Compound, Case, Method, Remark, "Core-level C 1s binding energy (from the vacuum level of the adsorbate-free surface, calibrated to one measured line) [eV]"
a-SiO2 (4.1 OH/nm²), "C atom (in a molecule with no bond to the surface; bonded to H, N and 2 C; one of 2 alike) of intact adsorbed SiH3(NiPr2), coverage 0.69 per nm²", HSE06 ΔSCF on r²SCAN+rVV10 geometries, "its lab check passed, but had no case like this; one small patch, and a learned potential made the glass; the surface is metastable, as it has a lower form; at best metastable, as a reacted form is lower", 291.54